crystal  system  theory  remark  O 1s core-level shift (CLS) from the mean O binding energy in the pristine film [eV]
am-InGaZnO4  O atom (neighbours Ga at 1.91 Å (which has 5 O), Zn at 2.01 Å (5 O), In at 2.08 Å (4 O); 2.61 Å from the defect) at an O vacancy (charge 0; the missing O was bonded to 2 In, 1 Ga and 1 Zn; nearest metals In at 1.8 Å, Zn at 1.9 Å, Ga at 2.2 Å, In at 2.7 Å and Zn at 3.2 Å)  r2SCAN ΔSCF  not checked against measurements; a learned potential made the glass  -0.37